Simulation summary

We ran LDA on a neutral Ni vacancy (6-fold site) in ZrNi5 (space group F-43m) (24-atom cell) and found that its largest local magnetic moment (spin contribution) is 0.037 μB.
When In1 N3 Sc1 Y1 (space group P3̄m1) is calculated with LDA (VWN), the calculated largest spacing between adjacent energy levels near the Fermi level is 0.497 eV and the calculated energy gap between occupied and unoccupied states is 0.497 eV.
When the (110) surface plane of anatase hafnium(IV) oxide (4.2 Å film) is calculated with LDA, the VBM depth below vacuum is 5.70 eV.
When the (100) surface plane of Cl4 H2 Mg3 (space group I4/mmm) (7.3 Å film) is calculated with MACE-MPA-0 (machine-learned potential), the specific surface energy is 0.04 J m⁻².